First-principles data

Compound; Symmetry; Method; Highest mode slope [cm-1/GPa]; Highest mode Gruneisen parameter; Least Gruneisen parameter of modes from 50 cm-1; Bulk modulus [GPa]
Ge2Ir3La; P6/mmm; DFT-r2SCAN; 2.8; 2.05; -0.1; 192